axinite (Ca2FeAl2HSi4BO16): calculated and measured properties

Density: calculated: r²SCAN+U 3.32 g/cm³ | expt.: 3.3 g/cm³ (axinite); 3.324 g/cm³ (axinite, X-ray)